formula; space group; case; method; remark; result
Y2SnC; P63/mmc; -; r²SCAN+SOC; -; density of states within about 0.2 eV of the Fermi level 0.300 states/eV per atom
In2Sn; C2/m, #12; (100) face, d_slab = 10.0 Å; GGA-PBEsol; -; "mean distance to the nearest neighbour 3.061 Å; distance between the film's outermost nuclei 8.285 Å; shortest distance between two atoms 3.000 Å"
K2MnI2Cl4; I4/mmm; -; r²SCAN; doubtful: the gap is so narrow that the bands may be inverted; mean electron effective mass 0.50 m_e
BaMgCuAs2; I-4m2, #119; lithium-on-magnesium substitution, sublattice concentration 1/5; r²SCAN; -; "lattice constant a 4.261 Å; lattice constant c 12.48 Å; mean distance from the doped site to its 4 nearest neighbours 2.495 Å; change in volume per atom -1.781 %"